Ba3Sn2O7 in I4/mmm, K on Ba's site, site 4e at 0 0 0.19 by r2SCAN with HSE06 band edges (remark: further charges may be stable) → transition level above valence band (0/-1) 0.77 eV, transition level below conduction band (0/-1) 2.77 eV
ordered Cd0.25Zn0.75Se in P-43m, Zn_i center by HSE06 (remark: further charges may be stable) → transition level above valence band (+2/+1) 2.02 eV, transition level below conduction band (+2/+1) 0.07 eV, transition level above valence band (+1/0) 2.08 eV, transition level below conduction band (+1/0) 0.02 eV
magnesium aluminum selenide MgAl2Se4 in R-3m, Mg_Al center by DD-RSH-CAM (remark: further charges may be stable) → transition level above valence band (0/-1) 0.63 eV, transition level below conduction band (0/-1) 2.06 eV
HfZrO4 in Pc, Mg on Hf's site next to Y on Hf's site, an ordered alloy by HSE06 (remark: Mg_Hf–Y_Hf(-3) can rearrange into a lower defect; Mg_Hf–Y_Hf can rearrange into a lower defect) → transition level above valence band (-1/-3) 1.63 eV, transition level below conduction band (-1/-3) 3.95 eV
C10H16N2O7 in P1, V_H center, Wyckoff site 1a, x = 0.67, y = 0.71, z = 0.48 by HSE06 → transition level above valence band (+1/-1) 1.48 eV, transition level below conduction band (+1/-1) 2.66 eV
hafnium tin oxide Hf3SnO8 in P2, V_O center, crystallographic site 2e, x/a = 0.23, y/b = 0.92, z/c = 0.33 by HSE06 (remark: further charges may be stable) → transition level above valence band (+2/0) 2.84 eV, transition level below conduction band (+2/0) 2.67 eV
lithium tin selenide Li2SnSe3 in Cc, Se_i center by DD-RSH-CAM → transition level above valence band (+2/+1) 1.00 eV, transition level below conduction band (+2/+1) 1.88 eV, transition level above valence band (+1/0) 1.26 eV, transition level below conduction band (+1/0) 1.62 eV, transition level above valence band (0/-2) 2.69 eV, transition level below conduction band (0/-2) 0.19 eV
Al6Ge5 in R-3c, As on Ge's site, site 12c at 0 0 0.14 by r2SCAN with HSE06 band edges → transition level above valence band (+1/0) 0.82 eV, transition level below conduction band (+1/0) 0.00 eV
antiperovskite Na3OCl, H_i center by r2SCAN with HSE06 band edges → transition level above valence band (+1/-1) 3.13 eV, transition level below conduction band (+1/-1) 0.46 eV
CoBO3 in R-3c, Co_i center by HSE06 → transition level above valence band (+2/+1) 1.68 eV, transition level below conduction band (+2/+1) 1.58 eV, transition level above valence band (+1/0) 1.81 eV, transition level below conduction band (+1/0) 1.46 eV, transition level above valence band (0/-1) 3.27 eV, transition level below conduction band (0/-1) 0.00 eV
tetragonal strontium molybdate, C_O center by r2SCAN with HSE06 band edges (remark: further charges may be stable) → transition level above valence band (+4/+3) 2.01 eV, transition level below conduction band (+4/+3) 3.23 eV, transition level above valence band (+3/+2) 2.24 eV, transition level below conduction band (+3/+2) 3.01 eV, transition level above valence band (+2/+1) 2.93 eV, transition level below conduction band (+2/+1) 2.31 eV
cubic ZnIn2S4 in Fd-3m, In vacancy by r2SCAN with HSE06 band edges (remark: further charges may be stable) → transition level above valence band (+3/+2) 0.49 eV, transition level below conduction band (+3/+2) 1.87 eV, transition level above valence band (+2/+1) 0.67 eV, transition level below conduction band (+2/+1) 1.69 eV, transition level above valence band (+1/-1) 1.27 eV, transition level below conduction band (+1/-1) 1.08 eV
YBO2Se in Cmc21, F_O center, Wyckoff site 4a, x = 0, y = 0.12, z = 0.52 by HSE06 → transition level above valence band (+1/0) 2.80 eV, transition level below conduction band (+1/0) 0.48 eV, transition level above valence band (0/-1) 2.94 eV, transition level below conduction band (0/-1) 0.34 eV
K2Mg2AsP in P4mm, Al_Mg center by DD-RSH-CAM → transition level above valence band (+1/0) 2.66 eV, transition level below conduction band (+1/0) 0.03 eV
NaPbB5O9 in P21/c, N_O center, crystallographic site 4e, x/a = 0.43, y/b = 0.63, z/c = 0.73 by HSE06 → transition level above valence band (+3/+2) 0.08 eV, transition level below conduction band (+3/+2) 5.86 eV, transition level above valence band (+2/+1) 0.78 eV, transition level below conduction band (+2/+1) 5.16 eV, transition level above valence band (+1/0) 1.02 eV, transition level below conduction band (+1/0) 4.93 eV
BaAlNbO5 in C2/c, Si on Al's site by DD-RSH-CAM (remark: further charges may be stable) → transition level above valence band (+1/0) 4.79 eV, transition level below conduction band (+1/0) 1.09 eV